Calculations on cubic AuPtCaSr (F$\bar{4}$3m) with r2SCAN meta-GGA yield an energy of formation of -0.82 eV per atom.